We ran r2SCAN+rVV10 on atomic N adsorbed on hydroxylated monoclinic HfO2(-111), with 2.3 terminal OH, 2.3 bridging OH and 2.3 H2O per nm² (adsorbate surface density 0.76 × 10¹⁸ m⁻²) (remark: at best metastable, as a reacted form is lower in r2SCAN+rVV10; a bond of the surface opens) and found that its shortest bond from adsorbate N to surface Hf is 2.18 Å and its shortest bond from adsorbate N to surface O is 1.34 Å.